We ran r²SCAN on an O atom (bonded to 1 In, 1 Ga and 1 Zn; 2.73 Å from the defect) at an O vacancy holding two H (charge +2; as one H on metal and a hydroxyl; the missing O was bonded to 3 In and 1 Zn; nearest metals In at 1.8 Å, Zn at 2.0 Å, In at 2.4 Å, In at 2.6 Å and Ga at 3.5 Å) in amorphous InGaZnO4 (remark: not checked against measurements; a learned potential made the glass; includes a lasting rearrangement of the glass; without the cell's charged background, about 0.2 eV higher per unit of positive charge; with the core hole its sign may differ) and found that its O 1s BE shift (initial state only) vs. mean O BE of the defect-free film is 0.07 eV and its initial-state O 1s core-level binding energy shift relative to the same atom in the defect-free structure is 0.14 eV.

When an interstitial N2 in amorphous InGaZnO_x (In:Ga:Zn = 3:1:1) (site: beside a void, form at q = 0: N2 molecule, metal bonds: none on either N, E_C − E_F = 0 eV, reference: N2(g)) is calculated with r²SCAN (remark: a learned potential made the glass; not checked against measurements; without dispersion; one site in one model), the ΔE_f (charge 0) is 0.76 eV.

When an O atom (of a hydroxyl; neighbours Zn at 2.04 Å (which has 5 O), Zn at 2.09 Å (4 O), In at 2.15 Å (6 O); H at 1.028 Å; 1.03 Å from the defect) at interstitial H (charge +1; as a hydroxyl; nearest metals Zn at 2.5 Å, Zn at 2.7 Å, In at 2.7 Å, Zn at 2.7 Å and Ga at 2.8 Å) in amorphous indium gallium zinc oxide with an atomic ratio of In:Ga:Zn = 1:3:6 (broadened by 1 eV, energy scale aligned to the experimental peak of ZnO) is calculated with r2SCAN with half a core hole (remark: not checked against measurements; a learned potential made the glass; includes a lasting rearrangement of the glass), the O K-edge XAS peak cross-section (1st of 2 peaks) is 1.31 Mb and the σ_abs at O K-edge peak 2 of 2 is 1.42 Mb.

When the RhF2⁺ + NH2 dissociation channel of isolated RhF2(NH2)⁺ is calculated with ωB97M-V//ωB97X-D3(BJ) (remark: not checked against measurements; a ground state's spin is unsure), the reaction energy for dissociation at 0 K is 2.76 eV.